First-principles data

α-cristobalite SiO$_{2}$(101) slab with 4.9 single Si–OH groups per square nanometer of surface, reaction O-WCl5* + H2O → O-WCl4(OH)* + HCl (co-reactant's ligand exchange; following O-H* + WCl6 → O-WCl5* + HCl; the grafted W is bonded to one O of the surface), in-plane supercell area of 1.63 nm² / rev-vdW-DF2//r2SCAN+rVV10 (remark: not checked against measurements) / adsorption energy before reaction (negative if bound): -0.72 eV / reaction energy (from the separated reactants to the separated products): -0.14 eV / reaction energy (from the separated reactants to the separated products, at the best site found): -0.21 eV / reaction energy (from the separated reactants to the adsorbed products, before desorption): -0.48 eV / desorption energy of the gaseous product: 0.34 eV
Si(100)-2×1 fully terminated by H–Si–Si–H dimers, reaction Si-H* + Ti(OMe)4 → Si-Ti(OMe)3* + MeOH (ligand exchange on a hydrogen-ended surface), in-plane supercell area of 1.18 nm² / RPBE//r2SCAN+rVV10 (remark: not checked against measurements) / adsorption energy before reaction (negative if bound): 0.50 eV / reaction energy (from the separated reactants to the separated products): 1.20 eV / reaction energy (from the separated reactants to the adsorbed products, before desorption): 1.19 eV / desorption energy of the gaseous product: 0.01 eV